First-principles data

According to DFT (LDA), ordered Zr2Ta0.5Nb0.5Si2 [P4/m] has an average volume per atom of 16.9 A^3/atom.
At the TASK level, the (001) surface of Bi3GaO6 [P21/c] (16.2 Å film) shows a computed electronic band gap of 2.92 eV.
According to r²SCAN+rVV10, YbPtSb [F-43m] has an electronic density of states near the Fermi level (within about 0.4 eV) of 5.392 states/eV per atom.
According to BEEF-vdW, Cl2NbSe2 [P-1] has a conduction-band effective mass of 1.29 m_e.
According to mTASK, the (110) surface plane of CoFe2NiPt2 [P4mm] (slab thickness = 3.7 Å) has an electronic density of states near the Fermi level (within about 0.2 eV) of 0.656 states/eV per atom, a spin polarization ratio near the Fermi energy of -61.16 % and a maximum local spin moment of 3.604 μB.
At the mBEEF level, the (100) surface plane of Hg2STe2Zn [I-4m2] (slab thickness = 10.9 Å) (remark: doubtful: it includes the strain energy of another functional's geometry) shows a surface energy of 0.17 J/m².
At the vdW-DF2 level, the (100) surface plane of CGeSi [I41md] (slab thickness = 10.0 Å) shows an electron work function of 4.89 eV.
According to DFT-PBEsol, neutral interstitial O in B8Co7Ni [Pm] (supercell of 32 atoms) (remark: doubtful: the average over energy may be far from the value at the Fermi level itself, and can even change the other way) has an electronic density of states near the Fermi level (within about 0.4 eV) of 0.391 states/eV per atom.
At the r²SCAN+D3(BJ) level, NbS6Sn2 [R-3] shows an electronic density of states near the Fermi level (within about 0.2 eV) of 0.253 states/eV per atom.
At the DFT-PBEsol level, Cu5In [Pm] shows an average volume per atom of 12.9 A^3/atom.
At the DFT-PBEsol level, TiTa4W5 [P4/mmm] shows an elastic modulus C33 of 353.4 GPa, an elastic modulus C44 of 67.90 GPa, a Poisson's ratio from the Hill-averaged bulk and shear moduli of 0.366, an aggregate compressional wave velocity VP of 4.506 km s⁻¹, an aggregate shear-wave velocity VS of 2.070 km s⁻¹ and a Debye temperature ΘD from the average sound velocity of 273.8 K.
At the PBEsol+DMFT level, V substituting for Si in 3C-SiC [F-43m] (3.7% V) shows a largest paramagnetic-state d-shell local moment at long times of 0.998 μB and a max. instantaneous d moment of 1.812 μB.
At the r²SCAN+rVV10 level, NiO2Te [R-3m] shows an electronic density of states near the Fermi level (within about 0.4 eV) of 0.267 states/eV per atom and a maximum local spin moment of 1.625 μB.
According to HSE06+D3(BJ), Ta substituting for Hf (site 4 of 4) in Hf2S3Se [P3m1] (1 in 12) (remark: doubtful) has a total spin moment per cell of 0.500 μB and a maximum local spin moment of 0.209 μB.
According to DFT (LDA), a neutral Ta vacancy in TaWCN [P-6m2] (32-atom cell) has an electronic density of states near the Fermi level (within about 0.4 eV) of 0.242 states/eV per atom.
At the DFT-HSE06 level, the (010) surface plane of BiSb3Te6 [P21/m] (slab thickness = 4.3 Å) shows a VBM depth below vacuum of 5.34 eV.